CuPt-ordered Ga$_{2}$PAs (11$\bar{2}$0) surface (R3m, rhombohedral), thickness t = 6.0 Å by WC => IP 5.24 eV
InBi, (100) thin film, ~10 Å thick, outermost Bi replaced by P by PBEsol+D3(BJ) => work function φ 4.42 eV
Mo3GeSi5 (Fmm2), As substituting for Si (next to 3 Ge, 5 Mo and 2 Si), 1 in 15 by DFT-r2SCAN => length of lattice vector a 4.573 Å, lattice parameter b 13.72 Å, c 7.896 Å, doped-site bond distance d$_{avg}$, averaged over the 10 nearest neighbours 2.663 Å, per-atom volume change ΔV/V$_{0}$ 0.935 %
trigonal Mg$_{2}$AsI (11$\bar{2}$0) surface (P3m1, trigonal), thickness t = 8.2 Å by DFT-PBEsol => computed smallest direct gap 1.310 eV
hexagonal Re$_{3}$N (11$\bar{2}$0) surface (P$\bar{6}$m2, hexagonal), thickness t = 5.6 Å by DFT-PBEsol => density of states within about 0.2 eV of the Fermi energy 0.628 states/eV per atom
GaSb by PET-MAD-S 1.6 (machine-learned potential) => bulk modulus B 48 GPa [observed: bulk modulus = 57.8 GPa (zincblende)]
tetragonal TiCuAl$_{2}$ (110) surface (P4/mmm, tetragonal), thickness t = 6.0 Å by rev-vdW-DF2 (remark: doubtful: it includes the strain energy of another functional's geometry) => surface energy 1.60 J/m2
monoclinic HfZrSe$_{2}$Te$_{2}$ (P2/m, monoclinic), freestanding sheet, 1L by r²SCAN+D3(BJ) => cleaving energy 0.34 J/m2
SnGeSe$_{2}$, freestanding sheet by HSEsol (remark: doubtful) => IP 5.16 eV
tetragonal MgCuAs (P4/nmm, tetragonal), tellurium-on-arsenic substitution, 1 out of 8 by PBE+D3(BJ) (remark: doubtful: it includes the strain energy of another functional's geometry) => energy of substitution 0.93 eV
tetragonal CsSeO$_{4}$ (001) surface (I4$_{1}$/amd, tetragonal), thickness t = 3.6 Å by DFT-r2SCAN => surface energy 0.14 J/m2
Al2AsP (P3m1), (11-20) surface, 5.9 Å film by rSCAN => electron affinity χ 4.49 eV